compound	case	functional	remark	passivation reaction energy (negative if exothermic) exchanging atoms with orthorhombic S8 and H2 molecules (Fermi level at mid-gap of GaN) [eV]	energy of passivation by H$_2$S with release of 1/2 H$_2$ (exothermic if negative), Fermi level at mid-gap of GaN [eV]
near-interface Ga dangling bond (N3 backbonds) + SH, SiO$_2$ on polar GaN	0.7 Å into the GaN from interface 1, the Ga face, (0001), of GaN against SiO2	DFT-HSE06	one site in one model; the site was built around H, so may be tight; a lower structure may be missing; the passivant also bonds to other atoms; its depth differs with its charge; not checked against measurements	-0.26	0.17